First-principles data

Q: What does hybrid DFT (HSE06) give for orthorhombic CaNb2O6 (Cmcm, No. 63)?
A: The net magnetization is 0.00 μB/atom.

Q: What does r²SCAN+U give for monoclinic KCu4MgV3O13 (P21/m, No. 11)?
A: The net magnetization is 0.00 μB/atom.

Task: estimate the DFT-PBEsol result for rhombohedral SrBi2Te4 (R-3m, No. 166).
Answer: net magnetization 0.00 μB/atom

Q: What does r²SCAN+rVV10 give for RbSb2Se4 (P-1)?
A: The net magnetization is 0.00 μB/atom.

Task: estimate the r²SCAN+rVV10 result for orthorhombic Ag2ZnBr2Cl2 (Pmn21, No. 31).
Answer: net magnetization 0.00 μB/atom

Task: estimate the r²SCAN+D4 result for trigonal GeAs4Te7 (P-3m1, No. 164).
Answer: net magnetization 0.00 μB/atom

Task: estimate the r²SCAN+rVV10 result for orthorhombic HgGeSe (Cmme, No. 67).
Answer: net magnetization 0.00 μB/atom

Q: What does optB86b-vdW give for rhombohedral Bi2GeTe4 (R-3m, No. 166)?
A: The net magnetization is 0.00 μB/atom.

Q: What does DFT (r2SCAN) give for monoclinic Ca2FeNbO6 (P21/c, No. 14)?
A: The net magnetization is 0.00 μB/atom.

Task: estimate the DFT-PBEsol result for Ti4Zn3Al (Pmmm).
Answer: net magnetization 0.00 μB/atom

Q: What does DFT (r2SCAN) give for tetragonal LiPdTl4 (I4/mcm, No. 140)?
A: The net magnetization is 0.00 μB/atom.

Q: What does r²SCAN+U give for monoclinic MgNi4O5(O2)2 (P2/c, No. 13)?
A: The net magnetization is 0.57 μB/atom.

Q: What does DFT (r2SCAN) give for rhombohedral BaCa2(AsO4)2 (R-3, No. 148)?
A: The net magnetization is 0.00 μB/atom.

Q: What does DFT (r2SCAN) give for Zr4CN3 (R-3m)?
A: The net magnetization is 0.00 μB/atom.

Q: What does DFT-PBEsol give for hexagonal Pm3Er (P63/mmc, No. 194) (remark: 4f moments left out)?
A: The net magnetization is 0.00 μB/atom.

Q: What does DFT (r2SCAN) give for rhombohedral Ho3ScO6 (R-3, No. 148) (remark: 4f moments left out)?
A: The net magnetization is 0.00 μB/atom.

Task: estimate the r²SCAN+rVV10 result for trigonal BiPt2Te3 (P3m1, No. 156).
Answer: net magnetization 0.00 μB/atom

Q: What does hybrid DFT (HSE06) give for orthorhombic AgTaO3?
A: The net magnetization is 0.00 μB/atom.

Task: estimate the r²SCAN+rVV10 result for tetragonal PtTh3Te2 (P4/mmm, No. 123) (remark: the magnetic order is undecided).
Answer: net magnetization 0.00 μB/atom

Task: estimate the DFT (r2SCAN) result for hexagonal PbY3N2 (P63/mmc, No. 194).
Answer: net magnetization 0.00 μB/atom

Task: estimate the DFT (r2SCAN) result for K3LiIrO4 (C2/c).
Answer: net magnetization 0.00 μB/atom

Q: What does DFT (r2SCAN) give for SrAg6Sn2 (P4/mmm)?
A: The net magnetization is 0.00 μB/atom.

Q: What does PBE0 give for NaCl-type BaO?
A: The net magnetization is 0.00 μB/atom.

Task: estimate the DFT (r2SCAN) result for Heusler Ni2TaGa.
Answer: net magnetization 0.00 μB/atom